Computed values

Formula  System  Functional  Remark  Gibbs energy change under standard-state conditions at 25 °C [kJ mol⁻¹]
aqueous conversion of [Cu(C6H18N4)]⁺ (roughly tetrahedral, singlet, ligand bound by 4 amine N) to [Cu(C6H18N4)(H2O)]⁺ (tetrahedral, singlet, ligand bound by 3 amine N)  balanced by liquid water; ligand, in any protonation state: triethylenetetramine  LC-ωPBE-D3(BJ)/SMD//B3LYP-D4 with no outer waters  not checked against measurements  39.0
the aqueous conversion of [Ti(C5H7O2)2(H2O)2]²⁺ (octahedral, singlet, ligand bound by 4 carbonyl O) to [Ti(C5H7O2)2(H2O)3]²⁺ (capped trigonal prismatic, singlet, ligand bound by 4 carbonyl O)  balanced by liquid water; ligand, in any protonation state: acetylacetonate  PBE0-D3(BJ)/SMD//B3LYP-D4 with no outer waters  not checked against measurements  24.0
the aqueous conversion of [Mn(C2H4NO2)2(H2O)2] (distorted octahedral, sextet, ligand bound by 2 amine N and 2 carboxyl O) to [Mn(C2H4NO2)2(H2O)3] (octahedral, sextet, ligand bound by 1 amine N and 2 carboxyl O)  balanced by liquid water; ligand, in any protonation state: glycinate  r²SCAN-D4/SMD//B3LYP-D4 with no outer waters  not checked against measurements  12.0
aqueous conversion of [Ru(NH3)6(H2O)]⁴⁺ (capped trigonal prismatic, singlet) to [Ru(NH3)6]⁴⁺ (octahedral, triplet)  water in the balanced reaction taken as liquid  ωB97M-V/SMD//B3LYP-D4 with no outer waters  not checked against measurements  14.3
the aqueous conversion of [Ba(C6H4O2)(H2O)6] (distorted dodecahedral, singlet, ligand bound by 2 phenolic O) to [Ba(C6H4O2)(H2O)5] (capped trigonal prismatic, singlet, ligand bound by 2 phenolic O)  balanced by liquid water; ligand, in any protonation state: catecholate  LC-ωPBE-D3(BJ)/SMD//B3LYP-D4 with no outer waters  not checked against measurements  -6.7
aqueous conversion of [Mn(C6H4O2)2(H2O)]²⁻ (distorted trigonal bipyramidal, sextet, ligand bound by 4 phenolic O) to [Mn(C6H4O2)2]²⁻ (tetrahedral, sextet, ligand bound by 4 phenolic O)  balanced by liquid water; ligand, in any protonation state: catecholate  ωB97M-V/SMD//B3LYP-D4 with no outer waters  not checked against measurements  -5.6
aqueous conversion of [Sn(C2H8N2)(OH)]⁺ (distorted trigonal pyramidal, singlet, ligand bound by 2 amine N) to [Sn(C2H8N2)(OH)(H2O)]⁺ (seesaw, singlet, ligand bound by 2 amine N)  balanced by liquid water; ligand, in any protonation state: ethylenediamine  ωB97M-V/SMD//B3LYP-D4 with no outer waters  not checked against measurements  5.9
aqueous conversion of [Sr(C6H6O7)(H2O)6] (dodecahedral, singlet, ligand bound by 2 carboxyl O, protonated at alcohol O and carboxyl O) to [Sr(C6H6O7)(H2O)7] (dodecahedral, singlet, ligand bound by 1 carboxyl O, protonated at alcohol O and carboxyl O)  balanced by liquid water; ligand, in any protonation state: citrate  PBE0-D3(BJ)/SMD//B3LYP-D4 with no outer waters  not checked against measurements  4.2
aqueous conversion of [Hf(C4H3O5)(OH)(H2O)3] (distorted capped octahedral, singlet, ligand bound by 1 alcohol O and 2 carboxyl O) to [Hf(C4H4O5)(OH)2(H2O)2] (pentagonal bipyramidal, singlet, ligand bound by 1 alcohol OH and 2 carboxyl O, protonated at coordinated alcohol O)  balanced by liquid water; ligand, in any protonation state: L-malate  PBE0-D3(BJ)/SMD//B3LYP-D4 with no outer waters  not checked against measurements  -4.8
the aqueous conversion of [MoO2(C2HO4)(C2H2O4)(C2O4)]⁻ (distorted octahedral, singlet, ligand bound by 4 carboxyl O, protonated at carboxyl O ×3) to [MoO2(C2HO4)3]⁻ (octahedral, singlet, ligand bound by 4 carboxyl O, protonated at carboxyl O ×3)  balanced by liquid water; ligand, in any protonation state: oxalate  ωB97M-V/SMD//B3LYP-D4 with no outer waters  not checked against measurements  -1.4
aqueous conversion of [Ce(H2NSO3)(H2O)8]²⁺ (tricapped trigonal prismatic, doublet, ligand bound by 1 sulfuryl O) to [Ce(H2NSO3)(H2O)7]²⁺ (tricapped trigonal prismatic, doublet, ligand bound by 1 amide N and 1 sulfuryl O)  balanced by liquid water; ligand, in any protonation state: sulfamate  r²SCAN-D4/SMD//B3LYP-D4 with no outer waters  not checked against measurements; Ce's f orbital was held fixed, which can move it by several kJ/mol  9.2
aqueous conversion of [Y(H3SiO4)2(H2O)6]⁺ (dodecahedral, singlet, ligand bound by 2 O, protonated at O ×6) to [Y(H3SiO4)2(H2O)5]⁺ (pentagonal bipyramidal, singlet, ligand bound by 2 O, protonated at O ×6)  balanced by liquid water; ligand, in any protonation state: silicate  PBE0-D3(BJ)/SMD//B3LYP-D4 with no outer waters  not checked against measurements  -4.0
aqueous conversion of [Cu(C9H6NO)(H2O)] (distorted T-shaped, singlet, ligand bound by 1 phenolic O and 1 ring N) to [Cu(C9H7NO)(OH)] (T-shaped, singlet, ligand bound by 1 phenolic OH and 1 ring N, protonated at coordinated phenolic O)  balanced by liquid water; ligand, in any protonation state: 8-hydroxyquinolinate  LC-ωPBE-D3(BJ)/SMD//B3LYP-D4 with no outer waters  not checked against measurements  10.2
aqueous conversion of [Co(C7H3NO4)(H2O)3] (distorted octahedral, quartet, ligand bound by 2 carboxyl O and 1 ring N) to [Co(C7H3NO4)(H2O)2] (trigonal bipyramidal, quartet, ligand bound by 2 carboxyl O and 1 ring N)  balanced by liquid water; ligand, in any protonation state: dipicolinate  r²SCAN-D4/SMD//B3LYP-D4 with no outer waters  not checked against measurements  18.9
the aqueous conversion of [TiCl2(OH)2(H2O)2]⁻ (distorted octahedral, doublet) to [TiCl2(OH)2(H2O)]⁻ (trigonal bipyramidal, doublet)  balanced by liquid water  ωB97M-V/SMD//B3LYP-D4 with no outer waters  not checked against measurements  0.1
aqueous conversion of [Ru(C3H2O4)(OH)(H2O)4]⁻ (octahedral, singlet, ligand bound by 1 carboxyl O) to [Ru(C3H2O4)(OH)(H2O)3]⁻ (octahedral, singlet, ligand bound by 2 carboxyl O)  balanced by liquid water; ligand, in any protonation state: malonate  ωB97M-V/SMD//B3LYP-D4 with 12 explicit outer waters and a learned potential's vibrations  not checked against measurements; unsure by about 10 kJ/mol  3.0
aqueous conversion of [Cu(C8H4O4)(H2O)5] (octahedral, doublet, ligand bound by 1 carboxyl O) to [Cu(C8H4O4)(H2O)2] (square planar, doublet, ligand bound by 2 carboxyl O)  balanced by liquid water; ligand, in any protonation state: phthalate  r²SCAN-D4/SMD//B3LYP-D4 with no outer waters  not checked against measurements  -3.9
the aqueous conversion of [Sr(NH2OH)(OH)(H2O)6]⁺ (dodecahedral, singlet, ligand bound by 1 amine N, protonated at O on N) to [Sr(NH2O)(H2O)7]⁺ (dodecahedral, singlet, ligand bound by 1 O on N)  balanced by liquid water; ligand, in any protonation state: hydroxylamine  ωB97M-V/SMD//B3LYP-D4 with no outer waters  not checked against measurements  14.6
aqueous conversion of [Sr(SO4)(OH)(H2O)5]⁻ (capped trigonal prismatic, singlet, ligand bound by 1 sulfuryl O) to [Sr(SO4)(OH)(H2O)4]⁻ (capped trigonal prismatic, singlet, ligand bound by 2 sulfuryl O)  balanced by liquid water; ligand, in any protonation state: sulfate  LC-ωPBE-D3(BJ)/SMD//B3LYP-D4 with no outer waters  not checked against measurements  -4.2
aqueous conversion of [Ti(C6H4O2)(OH)(H2O)4]⁺ (pentagonal bipyramidal, singlet, ligand bound by 2 phenolic O) to [Ti(C6H5O2)(OH)2(H2O)3]⁺ (octahedral, singlet, ligand bound by 1 phenolic O, protonated at phenolic O)  balanced by liquid water; ligand, in any protonation state: catecholate  ωB97M-V/SMD//B3LYP-D4 with no outer waters  not checked against measurements  -10.3
aqueous conversion of [Ti(H2PO4)(H2O)5]²⁺ (octahedral, doublet, ligand bound by 1 phosphoryl O, protonated at phosphoryl O ×2) to [Ti(H2PO4)(H2O)6]²⁺ (pentagonal bipyramidal, doublet, ligand bound by 1 phosphoryl O, protonated at phosphoryl O ×2)  balanced by liquid water; ligand, in any protonation state: phosphate  PBE0-D3(BJ)/SMD//B3LYP-D4 with no outer waters  not checked against measurements  23.8
aqueous conversion of [Ru(SO4)(OH)(H2O)4]⁻ (octahedral, singlet, ligand bound by 1 sulfuryl O) to [Ru(SO4)(OH)(H2O)3]⁻ (octahedral, singlet, ligand bound by 2 sulfuryl O)  balanced by liquid water; ligand, in any protonation state: sulfate  LC-ωPBE-D3(BJ)/SMD//B3LYP-D4 with no outer waters  not checked against measurements  23.5
aqueous conversion of [GeF(H2O)2]⁺ (trigonal pyramidal, singlet) to [GeF(H2O)3]⁺ (seesaw, singlet)  water in the balanced reaction taken as liquid  ωB97M-V/SMD//B3LYP-D4 with no outer waters  not checked against measurements  4.2
aqueous conversion of [Cd(C3H4N2)2(H2O)4]²⁺ (octahedral, singlet, ligand bound by 2 ring N, protonated at ring N ×2) to [Cd(C3H4N2)2(H2O)5]²⁺ (pentagonal bipyramidal, singlet, ligand bound by 2 ring N, protonated at ring N ×2)  balanced by liquid water; ligand, in any protonation state: pyrazole  ωB97M-V/SMD//B3LYP-D4 with no outer waters  not checked against measurements  8.0